Computed values

With DFT-HSE06, we obtain for ZnY2Pd3 (P4/mmm) (+1% biaxial strain in the (001) plane) (remark: doubtful: the k-mesh, or the interpolation on it, may be too coarse) a density of states within about 0.2 eV of the Fermi energy of 0.502 states/eV per atom, a strain energy of 1.549 meV atom⁻¹ and an average in-plane normal stress (+ tensile, − compressive) of 1.384 GPa.

Calculations on monoclinic CrRuBr6 (C2/m) with DFT (LDA) yield a density of states within about 0.2 eV of the Fermi energy of 0.782 states/eV per atom, a degree of spin polarisation around EF of -19.21 % and a largest local spin magnetic moment μ_spin of 3.300 μ_B.

With DFT-r2SCAN, we obtain for tetragonal Zr3VCN3 (P4/mmm) (remark: not the ground state) a density of states within about 0.2 eV of the Fermi energy of 0.339 states/eV per atom, a degree of spin polarisation around EF of 37.86 % and a largest local spin magnetic moment μ_spin of 1.713 μ_B.

Calculations on monoclinic ordered Sn2.5Si0.5C2 (Cm) (at 16 GPa) with DFT-r2SCAN yield a density of states within about 0.2 eV of the Fermi energy of 0.292 states/eV per atom.

With optB86b-vdW, we obtain for tetragonal ordered BaSn0.5Ge0.5O3 (P4/mmm) (+2.4% biaxial strain in the (001) plane) a density of states within about 0.2 eV of the Fermi energy of 0.177 states/eV per atom.

With WC, we obtain for Mg2Hg2S3Te (Pmmm) a density of states within about 0.2 eV of the Fermi energy of 0.186 states/eV per atom.

Calculations on fcc Ag (-0.75% biaxial strain in the (111) plane) with DFT-PBEsol yield a density of states within about 0.2 eV of the Fermi energy of 0.260 states/eV per atom and an average vF of 14.25 10⁵ m/s.

Calculations on tetragonal ordered SrPt2Ga1.5Al0.5 (P-4m2) with DFT (LDA) yield a density of states within about 0.2 eV of the Fermi energy of 0.530 states/eV per atom.

With DFT-r2SCAN, we obtain for cubic Ir7Cd (Fm-3m) (on the lattice of Ir7Ga) (remark: doubtful) a density of states within about 0.2 eV of the Fermi energy of 0.684 states/eV per atom.

Calculations on tetragonal ordered SrPt2Sn0.5Ge0.5Si (P-4m2) (at 16 GPa) with TPSS yield a density of states within about 0.2 eV of the Fermi energy of 0.397 states/eV per atom.

With DFT-r2SCAN, we obtain for hexagonal LuAgSi (P-62m) (+2.25% shear strain between [1-100] and [11-20]) a density of states within about 0.2 eV of the Fermi energy of 0.128 states/eV per atom, a strain energy of 1.858 meV atom⁻¹ and a shear stress τ of 1.408 GPa.

With MS0, we obtain for orthorhombic MoNi3 (Pmmn) a density of states within about 0.2 eV of the Fermi energy of 0.719 states/eV per atom.

Calculations on Ca2RuPtO6 (C2/m) with DFT-r2SCAN (remark: doubtful) yield a density of states within about 0.2 eV of the Fermi energy of 0.093 states/eV per atom and a degree of spin polarisation around EF of -99.12 %.

With HLE17, we obtain for orthorhombic Sr4AuZn3 (Pmm2) a density of states within about 0.2 eV of the Fermi energy of 0.796 states/eV per atom.

Calculations on tetragonal HfTaGe (I4/mmm) with LDA (VWN) yield a density of states within about 0.2 eV of the Fermi energy of 0.474 states/eV per atom.

With r2SCAN+rVV10, we obtain for trigonal HfTaSe3Te (P3m1) a density of states within about 0.2 eV of the Fermi energy of 0.435 states/eV per atom, a GH of 25.63 GPa, a modulus of elasticity (Hill average) of 62.22 GPa, an elastic modulus C11 of 121.2 GPa, an elastic modulus C12 of 26.01 GPa and an elastic modulus C13 of 9.91 GPa.